Cr2TiS4 (C2/m), (001)-oriented surface, slab thickness = 15.8 Å by r2SCAN => DOS near EF (about ±0.2 eV) 0.569 states/eV per atom, spin polarization around the Fermi energy 56.33 %, max. atomic spin moment ms 2.705 μ_B
Au (Fm-3m), (111) surface, 9.4 Å film by PW91 => DOS near EF (about ±0.2 eV) 0.304 states/eV per atom
FePtNi (Imm2), (100)-oriented surface, slab thickness = 4.0 Å by PBE => DOS near EF (about ±0.2 eV) 1.105 states/eV per atom, spin polarization around the Fermi energy -63.70 %, max. atomic spin moment ms 3.092 μ_B
HfTi2 (C2/m), (110)-oriented surface, slab thickness = 5.7 Å by PBE => DOS near EF (about ±0.2 eV) 1.208 states/eV per atom
CoAg (P-6m2), (11-20) surface, 5.3 Å film by r2SCAN => DOS near EF (about ±0.2 eV) 0.707 states/eV per atom, spin polarization around the Fermi energy -57.50 %, max. atomic spin moment ms 1.996 μ_B
Pt2Mo-type VNi2, (010)-oriented surface, slab thickness = 3.5 Å by LDA => DOS near EF (about ±0.2 eV) 2.195 states/eV per atom
Ti3CN2 (I4/mmm) by LDA => DOS near EF (about ±0.2 eV) 0.347 states/eV per atom
rock-salt CdSe, (001)-oriented surface, slab thickness = 14.2 Å by AM05 (remark: doubtful) => DOS near EF (about ±0.2 eV) 0.142 states/eV per atom
orthorhombic NiGe (Pnma), (100)-oriented surface, slab thickness = 5.3 Å by PBE => DOS near EF (about ±0.2 eV) 0.685 states/eV per atom
LaMn2Si2 (I4/mmm), (101)-oriented surface, slab thickness = 11.1 Å by PBEsol => DOS near EF (about ±0.2 eV) 0.795 states/eV per atom, spin polarization around the Fermi energy -3.79 %, max. atomic spin moment ms 2.632 μ_B
Mo2C (Pbcn), (010) surface, 12.1 Å film by optB88-vdW => DOS near EF (about ±0.2 eV) 0.666 states/eV per atom
PbSi3C3Sn (R3m) by r2SCAN+rVV10 => DOS near EF (about ±0.2 eV) 0.188 states/eV per atom
cubic ZrN, (001)-oriented surface, slab thickness = 15.9 Å by PBE+rVV10L => DOS near EF (about ±0.2 eV) 0.344 states/eV per atom
CoNiSi2 (Pmc21), (110)-oriented surface, slab thickness = 8.2 Å by r2SCAN => DOS near EF (about ±0.2 eV) 0.387 states/eV per atom
CdMn3Te4 (P-3m1), (10-10)-oriented surface, slab thickness = 7.3 Å by r2SCAN (remark: not the ground state) => DOS near EF (about ±0.2 eV) 0.505 states/eV per atom, spin polarization around the Fermi energy -12.42 %, max. atomic spin moment ms 4.323 μ_B
MgLaAuAl (F-43m), (110) surface, 12.7 Å film by revPBE => DOS near EF (about ±0.2 eV) 0.577 states/eV per atom